Simulation summary

Calculations on SiH$_{3}$SiH$_{2}$SiH$_{2}$ surface species on a NiSi$_{2}$(111) slab with silicon termination with rev-vdW-DF2 (remark: this method missed its lab check; some starts fell apart, so it may be short-lived) yield a formation energy (against SiH4(g) and H2(g)) of -0.80 eV. With RPBE//PBE0-D3(BJ), we obtain for the gas-phase reaction RuO3 → RuO2 + O (remark: not checked against measurements) a reaction enthalpy at 298 K of 473.8 kJ/mol. With r2SCAN+rVV10, we obtain for tantalum cluster containing 5 atoms, supported on iridium(111) (lowest in energy among the heaped or upright isomers) (remark: the program warned about an electronic state) a shortest Ta-Ta distance within the cluster of 2.67 Å, a shortest distance to a surface Ir atom of 2.50 Å, a net Bader charge on the cluster of 3.58 e, a net Hirshfeld spin moment on the cluster of 0.0 μB and an adhesion energy against the free cluster frozen in this shape (positive if bound) of 21.14 eV. With r2SCAN, we obtain for Ta [Im$\bar{3}$m, No. 229] ((100) biaxial tension, equal in-plane strains, zero out-of-plane normal stress) a biaxial modulus (at small strain) of 226 GPa. With DD-r2SCAN, we obtain for a pair made of a Mg-for-Si substitution and a missing N atom (MgSi–VN) in beta-Si$_{3}$N$_{4}$ (on N bonded to 3 Si at 1.73 Å on average, magnetization 1 μB per cell at charge 0 and 0 μB per cell at charge -1) (remark: one charge is never the lowest (negative U)) a transition level above valence band (0/-1) of 1.63 eV and a transition level below conduction band (0/-1) of 5.32 eV. Calculations on the reaction TaCp(CO)4* → TaCp(CO)3* + CO* on Si-terminated TaSi2(10-12) with harmonic transition-state theory on rev-vdW-DF2 (remark: this method missed its lab check on barriers; the surface itself rearranges; no saddle, and the path may rise further) yield a log10 of the forward rate constant in s⁻¹ (200 °C) of 9.6, a log10 of the forward rate constant in s⁻¹ (300 °C) of 10.0, a log10 of the forward rate constant in s⁻¹ (400 °C) of 10.2 and a log10 of the backward rate constant in s⁻¹ (300 °C, per site at unit coverages) of -5.4. With RPBE//rev-vdW-DF2, we obtain for the fragmentation of adsorbed SiH$_{4}$ into adsorbed SiH$_{3}$ and one hydrogen adatom on the Si-terminated (111) face of C54 TiSi$_{2}$ precovered with bromine at an areal density of 8.8 atoms/nm² (1.36 nm² surface supercell) (remark: the surface itself rearranges; an adsorbed state may be short-lived; the layer has a lower arrangement that the search missed; the barrier may be too high, as the path starts above the reactants' lowest state; counts from the reactant's rearranged layer; the top may be too high, as its layer is in a higher form than the reactant's; the search may have missed a lower arrangement of the layer; may include a further rebuilding of the surface; the layer is metastable) a reverse activation barrier from the separately adsorbed products of 1.27 eV. With LAK, we obtain for LuCu2Si2 [I4/mmm] (r2SCAN structure) a ballistic conductance per area (across the (001) plane) of 0.380 ×10¹⁵ S/m², a ballistic conductance per area (across the (100) plane) of 0.418 ×10¹⁵ S/m², a ballistic conductance per area (across the (110) plane) of 0.400 ×10¹⁵ S/m², a ballistic conductance per area (across the (101) plane) of 0.415 ×10¹⁵ S/m² and a ballistic conductance per area (across the (111) plane) of 0.399 ×10¹⁵ S/m². With ωB97M-V//ωB97X-D3(BJ), we obtain for cleavage of the ReO$_{2}$F–F bond in gas-phase ReO$_{2}$F$_{2}$ (remark: not checked against measurements) a bond dissociation energy at 0 K of 4.18 eV. Calculations on monolayer MoS$_{2}$ with an adsorbed Ta_4 cluster (most stable structure located, not reacted with the substrate) with r2SCAN+rVV10 (remark: this method missed its lab check; rests on an intact structure that is metastable against reacting with the surface) yield a binding energy per atom against isolated adatoms (positive if bound) of 2.33 eV, an energy to detach one atom as an isolated adatom of 3.22 eV, an energy per atom relative to the bulk metal of 2.89 eV and a binding energy per atom against free atoms (positive if bound) of 5.42 eV. Calculations on the reaction O-H* + Si2Cl6 → O-SiCl3* + SiHCl3 on methylated a-SiO$_{2}$ slab modeling SiOCH, bearing 2.8 Si-CH$_{3}$ groups and 1.4 OH groups per nm² (1.45 nm² surface unit cell) with r2SCAN+rVV10 (remark: not checked against measurements; one patch of a glass that a learned potential made; the slab may have a lower form) yield a reaction energy (from the separated reactants to the adsorbed products) of -1.97 eV, a reaction energy (from the separated reactants to the separated products) of -1.46 eV and a desorption energy of the gaseous product of 0.51 eV. Calculations on HfCl4 adsorbed on a full inhibitor layer of aniline (bound by aniline + OH* → C6H6N* + H2O; 4.3 per nm²), less one molecule per cell, on amorphous InGaZnO$_{4}$ with 6.9 OH per 100 Å² of surface (1.16 nm² surface unit cell) with r2SCAN+rVV10 (remark: one patch of a glass that a learned potential made; the slab has a lower form) yield a shortest distance from the molecule's Cl to the surface's H of 2.27 Å, a shortest distance from the molecule's Hf to the surface's O of 2.19 Å, a height of the precursor's Hf above the undisturbed layer's top heavy atom of -1.0 Å and a net Bader charge of the adsorbed molecule of -0.11 e. With binary-encounter-Bethe (BEB) theory on Hartree-Fock orbitals with an ωB97M-V threshold, we obtain for gaseous ZnH(SH) (name: hydrido(sulfanyl)zinc) (remark: not checked against measurements) a total electron-impact ionization cross section at 10 eV of 0.0487 Å², a total electron-impact ionization cross section at 12 eV of 0.563 Å², a total electron-impact ionization cross section at 15 eV of 1.71 Å², a total electron-impact ionization cross section at 20 eV of 3.49 Å², a total electron-impact ionization cross section at 30 eV of 5.62 Å² and a total electron-impact ionization cross section at 50 eV of 7.15 Å². With r2SCAN + transition-state theory with a kT/h prefactor, we obtain for an O vacancy near the interface of HfO2/SiO2 on Si(001) (2.1 Å into the amorphous SiO2 from interface 3, the second interface of SiO2 with HfO2, total charge 0, reaction: Si-Si + H2 → Si-H + H-Si) (remark: one path at one site in one model; not checked against measurements) a log10 of the zero-point-corrected forward rate per second (at 125 °C) of -7.0, a log10 of the zero-point-corrected forward rate per second (at 400 °C) of 1.4, a log10 of the zero-point-corrected reverse rate per second (at 125 °C) of -28.6 and a log10 of the zero-point-corrected reverse rate per second (at 400 °C) of -11.4. With HSE06 (relaxed in HSE06), we obtain for substitutional N on the O site in amorphous In-Ga-O (In:Ga = 1:5) (at the oxygen position bound to gallium at 1.91, 2.06 and 2.07 Å and to indium at 2.33 Å before defect formation) (remark: a learned potential made the glass; not checked against measurements, and a related check on crystals missed; one site in one model) a reaction energy of filling the O vacancy (negative if favourable) (from ½N2, charge 0 when empty and -1 when filled, Fermi level at the conduction band minimum) of -0.75 eV and a reaction energy of filling the O vacancy (negative if favourable) (from ½N2, charge +2 when empty and -1 when filled, Fermi level at the conduction band minimum) of -1.12 eV. Calculations on electron-impact cracking of RhHCl gas to RhH⁺ + Cl + 2e⁻ with PBE0-D3(BJ)//ωB97X-D3(BJ) (remark: not checked against measurements) yield a thermochemical threshold energy at 0 K of 11.70 eV. Calculations on Y-substituted Al$_{0.67}$Sc$_{0.33}$N in the zinc blende structure, with an Y cation site fraction of 8.33% (unstressed, disorder represented by a single Al$_{28}$Sc$_{16}$Y$_{4}$N$_{48}$ quasirandom cell) with r2SCAN+rVV10 (remark: not checked against measurements) yield an energy relative to the wurtzite phase of 132.7 meV per formula unit. Calculations on the loss of one H atom from adsorbed CH$_{3}$CO to the Co(0001) surface, leaving CH$_{2}$CO* and H* with rev-vdW-DF2 (remark: not checked against measurements) yield a reaction energy (each species adsorbed separately) of 0.13 eV. With r2SCAN, we obtain for a Ga atom (bonded to 5 O; 2.96 Å from the defect) at interstitial H (charge -1; as a hydroxyl; nearest metals Ga at 2.5 Å, In at 2.5 Å, Ga at 2.6 Å, Ga at 3.0 Å and Ga at 3.0 Å) in amorphous 2:3:1 indium-gallium-zinc oxide (remark: such values missed their lab check; a learned potential made the glass; it may ionize in a larger cell; metals trap two of the electrons, and in HSE06 such forms are almost never as stable as charge +1) a quadrupole coupling C_Q of ⁷¹Ga of 9.3 MHz and a field-gradient asymmetry η of 0.61. Calculations on a Sb-for-B substitution (SbB) in zinc blende BP [F$\bar{4}$3m, No. 216] (with 1 × 10²⁰ cm⁻³ of charge-neutral defects) with PBEsol (partly with r2SCAN force constants) + T-matrix and Boltzmann transport (remark: the same calculation in r2SCAN missed its lab check; rough, as its electronic state depends on the k-points) yield a mean phonon-defect scattering rate from the mass change alone (1.5 THz) of 0.61 ns⁻¹, a mean phonon-defect scattering rate from the mass change alone (2 THz) of 2.4 ns⁻¹, a mean phonon-defect scattering rate from the mass change alone (3 THz) of 28 ns⁻¹, a mean phonon-defect scattering rate from the mass change alone (4 THz) of 400 ns⁻¹, a mean phonon-defect scattering rate from the mass change alone (6 THz) of 94 ns⁻¹ and a mean phonon-defect scattering rate from the mass change alone (8 THz) of 70 ns⁻¹. With ωB97M-V//ωB97X-D3(BJ), we obtain for the gas-phase reaction e + CuF(NH$_{2}$) → NH$_{2}$⁺ + CuF + 2e (remark: not checked against measurements; the double hybrid and the other functionals disagree) a thermochemical threshold energy at 0 K of 13.69 eV. Calculations on a free pair of neutral oxygen and zirconium atoms (unrestricted formalism, lowest electronic state obtained) with scalar-relativistic r2SCAN yield a net number of unpaired spins (1.2 Å apart) of 2, a net number of unpaired spins (1.3 Å apart) of 2, a net number of unpaired spins (1.4 Å apart) of 2 and a net number of unpaired spins (1.5 Å apart) of 2. Calculations on the 180° domain boundary on (11$\bar{2}$0) in wurtzite Al$_{0.167}$Ga$_{0.833}$N (armchair-type inversion domain boundary, one disorder realization with 240 sites) with r2SCAN+rVV10 (remark: not checked against measurements) yield a wall energy of 383 mJ/m² and a mean barrier for the wall to move one step, held flat of 334 mJ/m². Calculations on HF$_{2}$⁻-induced splitting of Ga(OH)$_{2}$(H$_{2}$O)-NHGa(OH)$_{2}$(H$_{2}$O) (GaN model cluster) at its Ga–N bond under aqueous conditions (3 additional explicit water molecules, 1 M etchant, alternative to the lowest pathway found, incoming group binds to the metal first) with ωB97M-V/SMD//B3LYP-D4 (remark: this method missed its lab check; the metal has fewer neighbors than in many solids, so may react far more easily than its film; the metal may hold too few waters; ωB97M-V's barriers on metals are below measured ones; forms with a further bridge, which can be much lower, were left out) yield a Gibbs energy barrier at 25 °C (largest rise from the reactants or any minimum reached first) of 68.2 kJ/mol. Calculations on atomic O adsorbed on GaAs(100)-(2×2), ending in As dimers with one H each (0.78/nm² coverage) with rev-vdW-DF2//r2SCAN+rVV10 (remark: not checked against measurements; at best metastable, as a reacted form is lower in r2SCAN+rVV10; a bond of the surface opens) yield an adsorption energy (negative if bound) of -5.15 eV and an adsorption energy (against half a free O2 molecule) of -2.07 eV. With HSE06 ΔSCF on r2SCAN geometries, we obtain for a native Zr interstitial (Zr$_{\mathrm{i}}$) in monoclinic ZrO$_{2}$ [P2$_{1}$/c, No. 14] (charge +4, atom: Zr with 7 O at 2.08 to 2.22 Å, 3.3 Å from the defect) (remark: such values missed their lab check, which had only other elements) a core-level Zr 3d binding-energy shift (relative to the perfect crystal) of 0.86 eV. Calculations on Al$_{8}$Mo$_{3}$ intermetallic [C2/m, No. 12] (0.2 at.% Al-rich, unit cell with β = 101°) with RPBE + transition-state theory with r2SCAN vibrations (remark: the same calculation in r2SCAN missed its lab check on diffusion in compounds; a lower path may exist) yield a Arrhenius activation energy at 300 °C of the net-transport (not tracer) diffusivity of Al (along a) of 3.45 eV, a log10 of the net-transport (not tracer) diffusivity of Al in cm²/s at 100 °C (along a) of -46.2, a log10 of the net-transport (not tracer) diffusivity of Al in cm²/s at 300 °C (along a) of -29.9 and a log10 of the net-transport (not tracer) diffusivity of Al in cm²/s at 400 °C (along a) of -25.4. Calculations on vacancy-compensated Be-doped Pca2₁ Hf$_{0.5}$Zr$_{0.5}$O$_{2}$, Be on 3.12% of cation sites and vacancies on 1.56% of O sites ((001) thin film under +2% biaxial strain, one quasirandom Zr$_{16}$Hf$_{15}$BeO$_{63}$ supercell) with r2SCAN (remark: not checked against measurements) yield a lattice constant a of 5.366 Å, a lattice constant b of 5.150 Å and a lattice constant c of 5.041 Å. Calculations on gaseous CH3OCH2CH2OCH2 with ωB97M-V//ωB97X-D3(BJ) (remark: not checked against measurements) yield an adiabatic electron affinity of 0.12 eV. Calculations on the loss of one H atom from adsorbed CCHCHC(CH)CHC to the Ru(0001) surface, leaving CCHCHC(C)CHC* and H* with r2SCAN+rVV10//rev-vdW-DF2 (remark: the same calculation in rev-vdW-DF2 missed its lab check) yield an activation barrier from the adsorbed reactant of 0.39 eV. Calculations on monolayer MoSe$_{2}$ with an adsorbed Ru_3 cluster (most stable structure located, not reacted with the substrate) with r2SCAN+rVV10 (remark: this method missed its lab check) yield a binding energy per atom against isolated adatoms (positive if bound) of 0.77 eV, an energy per atom relative to the bulk metal of 3.44 eV and a binding energy per atom against free atoms (positive if bound) of 3.23 eV. With B2GP-PLYP-D3(BJ)//ωB97X-D3(BJ), we obtain for the gas-phase DEA reaction SiHF$_{2}$Br + e⁻ → SiHF$_{2}$ + Br⁻ (remark: not checked against measurements) a thermochemical threshold energy at 0 K of 0.92 eV.